DFT results

At the r²SCAN level, the yttrium zirconium tantalum arsenide Y4ZrTa3As4 (C2/m) shows a mean bond length at the Zr site for 8-fold coordination of 2.847 Å and a mean bond length at the Ta site for 8-fold coordination of 2.824 Å.
According to HSE06+D3, ordered Zr0.5Ti0.5S3 (Pm) has a mean bond length at the Zr site for 8-fold coordination of 2.605 Å and a mean bond length at the Ti site for 8-fold coordination of 2.528 Å.
At the r²SCAN level, Y4HfZrZn6 (C2/m) shows a mean bond length at the Zr site for 8-fold coordination of 3.022 Å and a mean bond length at the Hf site for 8-fold coordination of 2.973 Å.
At the r2SCAN+D3(BJ) level, ordered Zr0.5Ti0.5Se3 (Pm) shows a mean bond length at the Zr site for 8-fold coordination of 2.760 Å and a mean bond length at the Ti site for 8-fold coordination of 2.689 Å.
According to r²SCAN, ZrTi2Pd3Zn6 (Imm2) has a mean bond length at the Zr site for 8-fold coordination of 2.779 Å.
At the r²SCAN level, Zr2TiPd3Zn6 (Imm2) shows a mean bond length at the Zr site for 8-fold coordination of 2.777 Å.